Computed values

crystal & symmetry & case & theory & remark & result \\
\hline
AuZnGa & P-62m & - & hybrid DFT (HSE06) & - & density of states within about 0.2 eV of the Fermi energy 0.248 states/eV per atom \\
NbRu3B & Pm-3m & - & hybrid DFT (HSE06) & - & density of states within about 0.2 eV of the Fermi energy 0.208 states/eV per atom; Hill shear modulus 195.8 GPa; VRH Young's modulus 482.8 GPa; C11 640.6 GPa; C12 132.1 GPa; C44 164.2 GPa \\
ZrSi2 & Cmcm & - & OFR2 & - & density of states within about 0.2 eV of the Fermi energy 0.244 states/eV per atom \\
ZrSn2 & Fddd & - & SCAN & - & density of states within about 0.2 eV of the Fermi energy 0.334 states/eV per atom \\
Ta2Nb2MoP5 & P-6m2 & - & LDA+SOC & - & density of states within about 0.2 eV of the Fermi energy 0.274 states/eV per atom \\
WPtCu & P-6m2 & - & r²SCAN+SOC & - & density of states within about 0.2 eV of the Fermi energy 0.395 states/eV per atom; average electron speed at the Fermi level 5.692 10⁵ m/s \\
CdGa4Bi4O & R3m & - & DFT (PBEsol) & - & density of states within about 0.2 eV of the Fermi energy 0.145 states/eV per atom \\
NbAgRu & P6_3/mmc & constrained to the NbCuAg lattice & DFT (PBEsol) & - & density of states within about 0.2 eV of the Fermi energy 1.155 states/eV per atom \\
In2O & P63mc & on the lattice of Sc2O & optB86b-vdW & - & density of states within about 0.2 eV of the Fermi energy 0.296 states/eV per atom \\
ScLaPt2Al2 & P-3m1 & - & WC & - & density of states within about 0.2 eV of the Fermi energy 0.747 states/eV per atom \\
LaScZn2 & Fm-3m & - & DFT (PBEsol) & doubtful: the average over energy may be far from the value at the Fermi level itself, and can even change the other way & density of states within about 0.2 eV of the Fermi energy 1.193 states/eV per atom \\
Ti3Co2Cu & P4/mmm & under biaxial strain of +3% in the (001) plane & DFT (PBEsol) & - & density of states within about 0.2 eV of the Fermi energy 1.055 states/eV per atom; largest local spin magnetic moment μ_spin 0.000 μ_B; energy difference ΔE with respect to the unstrained lattice 10.36 meV atom⁻¹; avg. in-plane stress (+ = tension) 4.369 GPa; spin polarization near E_F 1.80 % \\
ReMoSSe3 & P3m1 & - & r²SCAN-L & - & density of states within about 0.2 eV of the Fermi energy 0.624 states/eV per atom \\
Pt3Ir3GeSi2 & P-62m & - & DFT (r2SCAN) & - & density of states within about 0.2 eV of the Fermi energy 0.619 states/eV per atom \\
Ta2W & I4/mmm & - & LDA+SOC & - & density of states within about 0.2 eV of the Fermi energy 0.914 states/eV per atom; average electron speed at the Fermi level 5.460 10⁵ m/s \\
Ga2Al2AsSb3 & P3m1 & under biaxial strain of -2% in the (11-20) plane & DFT (r2SCAN) & - & density of states within about 0.2 eV of the Fermi energy 0.024 states/eV per atom; energy difference ΔE with respect to the unstrained lattice 8.622 meV atom⁻¹; avg. in-plane stress (+ = tension) -2.527 GPa \\
Cu2Al & Cmmm & - & hybrid DFT (HSE06) & doubtful: it relaxed to a cell whose proportions differ from the given one's by over 8% & density of states within about 0.2 eV of the Fermi energy 0.160 states/eV per atom \\
Ba2Fe2OS2F2 & I4/mmm & - & DFT-LDA & - & density of states within about 0.2 eV of the Fermi energy 0.593 states/eV per atom; spin polarization near E_F -49.41 %; largest local spin magnetic moment μ_spin 3.259 μ_B \\
SnSi7 & P3m1 & -1.6% uniaxial strain along [1-100] & DFT (r2SCAN) & - & density of states within about 0.2 eV of the Fermi energy 0.063 states/eV per atom; energy difference ΔE with respect to the unstrained lattice 2.310 meV atom⁻¹; longitudinal stress in uniaxial tension (+) or compression (−) -2.150 GPa \\
cubic BaFeO3 & - & under biaxial strain of +2.4% in the (111) plane & DFT (PBEsol) & - & density of states within about 0.2 eV of the Fermi energy 0.232 states/eV per atom; spin polarization near E_F -17.87 %; largest local spin magnetic moment μ_spin 2.811 μ_B; energy difference ΔE with respect to the unstrained lattice 14.88 meV atom⁻¹; avg. in-plane stress (+ = tension) 7.994 GPa \\
Nb7W & I4/mmm & - & hybrid DFT (HSE06) & - & density of states within about 0.2 eV of the Fermi energy 1.005 states/eV per atom \\
LaAgSn & F-43m & - & DFT (r2SCAN) & - & density of states within about 0.2 eV of the Fermi energy 0.091 states/eV per atom; Hill shear modulus 29.10 GPa; VRH Young's modulus 76.14 GPa; C11 111.7 GPa; C12 43.36 GPa; C44 26.15 GPa \\
Ta2WMo & P4/mmm & - & hybrid DFT (HSE06) & - & density of states within about 0.2 eV of the Fermi energy 0.642 states/eV per atom; average electron speed at the Fermi level 7.134 10⁵ m/s \\
ScRh3B2 & P6/mmm & constrained to the YRh3B2 lattice & PBEsol+SOC & - & density of states within about 0.2 eV of the Fermi energy 0.422 states/eV per atom \\